[r2SCAN] amorphous mixed oxide of indium, gallium and zinc in the atomic proportions 10:1:1, O atom (bonded to 2 In and 2 Zn at 1.92 to 2.24 Å), no defects, quench #6 (remark: such values missed their lab check; a learned potential made the glass): quadrupole coupling C_Q of ¹⁷O = 1.57 MHz, field-gradient asymmetry η = 0.36